Calculated properties

An O atom (bonded to 1 In and 2 Ga at 1.83 to 2.18 Å) in a-InGaZnO$_4$ at a low density of 4.75 g/cm³ (defect-free, quenched sample 8) was studied in r2SCAN meta-GGA (remark: such values missed their lab check; a learned potential made the glass), where its ¹⁷O NMR quadrupolar coupling parameter C_Q equals 5.75 MHz and its quadrupole asymmetry parameter η equals 0.50.